Simulation summary

At the r2SCAN+rVV10 level, wurtzite AlN with Mg on 12.5% of the cation sites and Zr on 12.5% of the cation sites, with the dopants filling adjacent basal planes in turn (stress-free, Al36Mg6Zr6N48 cell, lowest unconstrained path found for polarization reversal in 48 formula units) shows a saddle-point volume per cation site of 22.78 Å^3, an axial ratio c/a of the saddle-point configuration of 1.637 and a calculated band-gap energy (at the transition state) of 2.45 eV.

According to r2SCAN+rVV10, tetragonal (P42/nmc) Hf0.75Zr0.25O2 with Si on 6.25% of the cation sites (stress-free, one quasi-random Hf23Zr7Si2O64 cell) (remark: the tetragonal cell is distorted, and is tetragonal only on average) has a cell volume normalized per cation site of 33.01 Å^3.

At the r2SCAN+rVV10 level, polar orthorhombic (Pca21) ZrO₂ with Ti on 12.5% of the cation sites (clamped to the polar phase's (111) plane at +2% biaxial strain, in its own lowest orientation, one quasi-random Zr28Ti4O64 cell) (remark: the best-oriented polar phase is strongly distorted) shows a cell volume normalized per cation site of 34.20 Å^3 and a (σxx + σyy)/2 with z along the plane normal, tensile positive of 3.5 GPa.

According to r2SCAN+rVV10, GaN (wurtzite), Zn content 12.5% and Ge content 12.5% of cation sites (stress-free, one quasi-random Ga36Zn6Ge6N48 cell, uniform polarization reversal through the layered hexagonal structure) has a saddle-point volume per cation site of 22.22 Å^3, an axial ratio c/a of the saddle-point configuration of 1.422 and a calculated band-gap energy (at the transition state) of 1.10 eV.

At the r2SCAN+rVV10 level, Y-doped polar orthorhombic HfO₂ (Pca2₁) with Y on 6.25% of cation sites and charge-compensating vacancies on 1.56% of O sites ((001) film at +3% biaxial strain, one quasi-random Hf30Y2O63 cell, lowest unconstrained path found for polarization reversal in 32 formula units) shows a saddle-point volume per cation site of 35.08 Å^3 and a calculated band-gap energy (at the transition state) of 3.89 eV.

At the r2SCAN+rVV10 level, GaN in the flat-layer P6_3/mmc-type hexagonal structure (planarity imposed), with Mg on 4.17% and Ge on 4.17% of cation sites (stress-free, one quasi-random Ga44Mg2Ge2N48 cell) shows a cell volume normalized per cation site of 22.17 Å^3 and an axial ratio c/a of 1.412.

According to r2SCAN+rVV10, polar orthorhombic (Pca21) Hf0.5Zr0.5O2 (clamped to the polar phase's (101) plane at +3% biaxial strain, in its own lowest orientation, one quasi-random Hf16Zr16O64 cell) has a cell volume normalized per cation site of 34.67 Å^3 and a (σxx + σyy)/2 with z along the plane normal, tensile positive of 9.3 GPa.

At the r2SCAN+rVV10 level, GaN (wurtzite), Ca content 8.33% and Nb content 4.17% of cation sites (stress-free, one quasi-random Ga42Ca4Nb2N48 cell, uniform polarization reversal through the layered hexagonal structure) shows a saddle-point volume per cation site of 23.07 Å^3, an axial ratio c/a of the saddle-point configuration of 1.387 and a calculated band-gap energy (at the transition state) of 1.73 eV.

At the r2SCAN+rVV10 level, polar orthorhombic (Pca21) HfO₂ with N on 3.12% of the anion sites and H on 3.12% of the anion sites (stress-free, Hf32O60N2H2 cell, uniform polarization reversal with the polar and spacer layers swapping roles) (remark: another path to the same state is lower) shows a saddle-point volume per cation site of 35.16 Å^3 and a calculated band-gap energy (at the transition state) of 4.39 eV.

According to r2SCAN+rVV10, Mg/W co-doped zinc-blende GaN (12.5% Mg and 4.17% W, as fractions of cation sites) (stress-free, one quasi-random Ga40Mg6W2N48 cell) has a cell volume normalized per cation site of 23.25 Å^3.

According to r2SCAN+rVV10, polar orthorhombic (Pca21) ZrO2 with Y on 3.12% of the cation sites, Gd on 3.12% of the cation sites and compensating vacancies on 1.56% of the O sites (stress-free, one quasi-random Zr30YGdO63 cell, uniform polarization reversal with oxygen crossing the cation planes, through Pbcm) (remark: 4f levels left out) has a saddle-point volume per cation site of 33.50 Å^3 and a calculated band-gap energy (at the transition state) of 3.64 eV.

At the r2SCAN+rVV10 level, Eu-doped polar orthorhombic Hf₀.₅Zr₀.₅O₂ (Pca2₁) with Eu on 12.5% of cation sites and charge-compensating vacancies on 3.12% of O sites (stress-free, one quasi-random Hf14Zr14Eu4O62 cell, lowest unconstrained path found for polarization reversal in 32 formula units) (remark: 4f levels left out) shows a saddle-point volume per cation site of 34.67 Å^3 and a calculated band-gap energy (at the transition state) of 4.21 eV.

At the r2SCAN+rVV10 level, monoclinic (P21/c) HfO2 with Lu on 6.25% of the cation sites and compensating vacancies on 1.56% of the O sites (clamped to the polar phase's (111) plane at +2% biaxial strain, in its own lowest orientation, one quasi-random Hf30Lu2O63 cell) shows a cell volume normalized per cation site of 33.41 Å^3 and a (σxx + σyy)/2 with z along the plane normal, tensile positive of -2.6 GPa.

According to r2SCAN+rVV10, polar orthorhombic (Pca21) Hf0.5Zr0.5O2 with Be on 3.12% of the cation sites and compensating vacancies on 1.56% of the O sites ((111) film at 0% biaxial strain, one quasi-random Zr16Hf15BeO63 cell, uniform polarization reversal with oxygen crossing the cation planes, through Pbcm) has a saddle-point volume per cation site of 33.00 Å^3 and a calculated band-gap energy (at the transition state) of 3.99 eV.

At the r2SCAN+rVV10 level, Mg-substituted wurtzite AlN, 6.25% on cation sites, with 2.08% of N sites vacant to compensate (stress-free, one quasi-random Al45Mg3N47 cell, uniform polarization reversal through the layered hexagonal structure) shows a saddle-point volume per cation site of 19.98 Å^3, an axial ratio c/a of the saddle-point configuration of 1.314 and a calculated band-gap energy (at the transition state) of 1.14 eV.

According to r2SCAN+rVV10, (Li, Y)-codoped ZnO in the rocksalt structure (25% and 25% of cation sites, respectively) (stress-free, one quasi-random Zn24Li12Y12O48 cell) has a cell volume normalized per cation site of 21.55 Å^3.